Benchmark for In3Te4 (R-3m)

### Lattice constant c
| source | value | notes |
|---|---|---|
| lab | 40.9 Å | hR7 |
| PBE+D3(BJ) | 39.9 Å | calculated |
| rVV10 | 40.59 Å | calculated |
| r2SCAN+D3(BJ) | 40.87 Å | calculated |
| r2SCAN+rVV10 | 40.83 Å | calculated |

### Superconducting temperature
| source | value | notes |
|---|---|---|
| lab | 1.25 K | - |
| PBEsol + spin-orbit coupling | 0.18 K | calculated |
| PBEsol + spin-orbit coupling, by Allen and Dynes formula | 0.21 K | calculated |
| PBEsol + spin-orbit coupling, by McMillan's formula | 0.21 K | calculated |

### Lattice constant a
| source | value | notes |
|---|---|---|
| lab | 4.27 Å | hR7 |
| PBE+D3(BJ) | 4.285 Å | calculated |
| r2SCAN+D3(BJ) | 4.27 Å | calculated |
| rVV10 | 4.385 Å | calculated |
| r2SCAN+rVV10 | 4.271 Å | calculated |